Calculated properties

Cu2LaMg, (10-10)-cut slab, thickness ~8 Å, Ag replacing the outermost Cu atoms
functional: GGA-PBEsol
work function Φ: 3.4 eV

Pt5Ir4(110) surface (space group No. 139), 11.7 Å thick film
functional: GGA-PBEsol
work function Φ: 5.7 eV

SnIrBaGe(100) surface (space group No. 129), 4.2 Å thick film
functional: GGA-PBEsol
work function Φ: 3.9 eV

FeMnAs(10-10) surface (space group No. 189), 5.4 Å thick film
functional: HSE06 hybrid DFT
work function Φ: 4.1 eV

Ti4TaC5(001) surface (space group No. 87), 8.7 Å thick film
functional: DFT-LDA
work function Φ: 4.3 eV

Mg2La3In (space group P4/mmm), (101) surface, 14.8 Å film
functional: MS-B86bl
work function Φ: 2.7 eV

Ni2YLaGe4(110) surface (space group No. 38), 4.4 Å thick film
functional: r2SCAN meta-GGA
work function Φ: 3.8 eV

Sn4AuCo, (10-10)-cut slab, t_film ≈ 8 Å, surface ∥ parent {211}_cubic, outermost Sn → In
functional: HSE06 hybrid DFT
remark: doubtful: a label or description may not fit the structure that was computed
work function Φ: 4.3 eV